First-principles data

We ran r2SCAN meta-GGA on BaMg2RhIn (P4/mmm) and found that its Bader partial charge averaged over Ba sites is 1.07 e, its Bader partial charge averaged over Mg sites is 1.22 e, its Bader partial charge averaged over Rh sites is -3.20 e and its Bader partial charge averaged over In sites is -0.33 e.